Relaxed structures from a DFT study of the recoil ejection of F from the surface of initially bare Mo(110), then modified (added F: 7.2 per nm²)

They can include metastable forms, forms that only their symmetry keeps from distorting, and reference structures, such as a clean host or a free molecule. Many lattices were held, and may come from another functional. Learned potentials proposed many of the starting structures, and made any amorphous part.

A slab (6 F and 60 Mo atoms), relaxed in r2SCAN with the first 24 atoms held:
66
Lattice="10.4275 0 0 -3.7918 8.0437 0 0 0 24.3" pbc="T T F"
Mo 1.422 0.67 2
Mo 6.636 0.67 2
Mo -0.948 2.011 2
Mo 4.266 2.011 2
Mo 1.896 3.352 2
Mo 7.11 3.352 2
Mo -0.474 4.692 2
Mo 4.74 4.692 2
Mo -2.844 6.033 2
Mo 2.37 6.033 2
Mo 0 7.373 2
Mo 5.214 7.373 2
Mo 0 0 4.223
Mo 5.214 0 4.223
Mo 2.844 1.341 4.223
Mo 8.058 1.341 4.223
Mo 0.474 2.681 4.223
Mo 5.688 2.681 4.223
Mo -1.896 4.022 4.223
Mo 3.318 4.022 4.223
Mo 0.948 5.363 4.223
Mo 6.162 5.363 4.223
Mo -1.422 6.703 4.223
Mo 3.792 6.703 4.223
Mo 1.421 0.678 6.449
Mo 6.639 0.662 6.441
Mo -0.944 2.002 6.441
Mo 4.265 2.018 6.449
Mo 1.9 3.343 6.441
Mo 7.108 3.359 6.449
Mo -0.475 4.7 6.449
Mo 4.743 4.684 6.441
Mo -2.84 6.024 6.441
Mo 2.369 6.04 6.449
Mo 0.004 7.365 6.441
Mo 5.213 7.381 6.449
Mo 5.208 0.004 8.682
Mo 2.857 1.315 8.68
Mo 8.051 1.344 8.682
Mo 0.468 2.685 8.682
Mo 5.701 2.655 8.68
Mo -1.883 3.996 8.68
Mo 3.312 4.026 8.681
Mo 0.961 5.337 8.68
Mo 6.155 5.366 8.681
Mo -1.428 6.707 8.681
Mo 3.805 6.677 8.68
Mo -3.779 8.018 8.68
Mo 1.385 0.754 10.812
Mo 4.228 2.095 10.812
Mo 7.072 3.435 10.812
Mo -0.511 4.776 10.812
Mo 2.332 6.117 10.812
Mo 5.176 7.457 10.812
Mo 6.735 0.484 10.892
Mo -0.849 1.824 10.892
Mo 1.995 3.165 10.892
Mo 4.839 4.506 10.892
Mo -2.744 5.846 10.892
Mo 0.099 7.187 10.892
F 4.866 0.737 12.294
F 7.71 2.078 12.294
F 0.126 3.418 12.294
F 2.97 4.759 12.294
F 5.813 6.099 12.294
F -1.77 7.44 12.294
